Computed values

1. ordered MgSn0.5Si0.5N2 in I-4, +2% [001] uniaxial strain: HSE06@PBE calculated band-gap energy 3.37 eV
2. Ba2IrHgN in P4/mmm: MACE-MPA-0 (machine-learned potential) isotropic shear modulus μ (Hill approximation) 19.36 GPa, Hill Young's modulus EH 50.17 GPa, elastic tensor component C11 58.41 GPa, elastic tensor component C12 16.11 GPa, elastic tensor component C13 22.10 GPa, elastic tensor component C33 174.9 GPa
3. Zr4WN4 in I4/m: PET-OMAD-S (machine-learned potential) atomic volume 12.4 Å³ per atom
4. MgPd5Al2 in I4/mmm: PBEsol atomic volume 14.5 Å³ per atom
5. BaAl2NbO6 in I-42m, at 2 GPa: PBEsol atomic volume 10.4 Å³ per atom
6. PdHBr6 in C2/m: rev-vdW-DF2 ΔHf -0.33 eV atom⁻¹
7. PbCdSTe in R3m, (0001) in-plane biaxial strain of +3%: HSE06 lattice parameter a 4.379 Å, lattice constant c 40.26 Å, D_calc 7.142 g/cm³, mean NN distance 2.987 Å, shortest bond length from Cd to its first coordination sphere 2.882 Å, maximum first-shell Cd–neighbour separation r_max 3.064 Å
8. Na2Li2MoO4 in C2/m: HSE06 (remark: doubtful) calculated band-gap energy 1.43 eV